DFT results

We ran DFT (LDA) on Sn2Si3Ge3 (space group Cm) and found that its calculated energy band gap is 0.00 eV.
We ran DFT (r2SCAN) on intermetallic W2Ti (space group Cmcm) and found that its crystallographic density Dx is 14.46 g/cm3, its mean NN distance is 2.669 Å, its a is 3.152 Å, its unit-cell parameter b is 13.33 Å, its c lattice constant is 4.542 Å and its avg. NN distance at the Ti site (8 neighbors) is 2.768 Å.